DFT results

Ni<sub>14</sub>GaSn (P4/mmm) by DFT (r2SCAN) -> electronic DOS at the Fermi energy 1.07 per eV per atom
La<sub>5</sub>Ni<sub>2</sub>Au (I4/mcm) by DFT (r2SCAN) -> electronic DOS at the Fermi energy 0.89 per eV per atom
Er2CoGa8 (P4/mmm) by DFT (r2SCAN) -> electronic DOS at the Fermi energy 0.32 per eV per atom
TlPdPuS<sub>3</sub> (Cmcm) by DFT (r2SCAN) -> electronic DOS at the Fermi energy 0.21 per eV per atom
NiPd<sub>2</sub>Pt<sub>2</sub> (I4/mmm) by DFT (r2SCAN) -> electronic DOS at the Fermi energy 0.83 per eV per atom
ScCuIn2 (Cmcm) by DFT (r2SCAN) -> electronic DOS at the Fermi energy 0.44 per eV per atom
InSnSe2 (R-3m) by r2SCAN+rVV10 -> electronic DOS at the Fermi energy 0.46 per eV per atom
Ba<sub>2</sub>Ag<sub>7</sub>In<sub>12</sub> (P-6) by DFT (r2SCAN) -> electronic DOS at the Fermi energy 0.36 per eV per atom
Sc<sub>2</sub>Rh<sub>5</sub>B<sub>2</sub>As (P4/mbm) by DFT (r2SCAN) -> electronic DOS at the Fermi energy 0.24 per eV per atom
MnNi<sub>9</sub>Zn<sub>2</sub> (P4/mmm) by DFT (r2SCAN) -> electronic DOS at the Fermi energy 0.69 per eV per atom
ZnGaSb<sub>2</sub> (I-42d) by r2SCAN+rVV10 -> electronic DOS at the Fermi energy 0.54 per eV per atom
Ni<sub>3</sub>RhGa<sub>4</sub> (I4/mmm) by DFT (r2SCAN) -> electronic DOS at the Fermi energy 0.46 per eV per atom
Ti<sub>6</sub>Nb<sub>3</sub>Au (P2<sub>1</sub>/m) by DFT (r2SCAN) -> electronic DOS at the Fermi energy 1.08 per eV per atom
ScRhAgIn (F-43m) by DFT (r2SCAN) -> electronic DOS at the Fermi energy 0.55 per eV per atom
DyCuPb (P63/mmc) by DFT (r2SCAN) -> electronic DOS at the Fermi energy 0.29 per eV per atom
MgPtGa6 (C2/m) by DFT (r2SCAN) -> electronic DOS at the Fermi energy 0.32 per eV per atom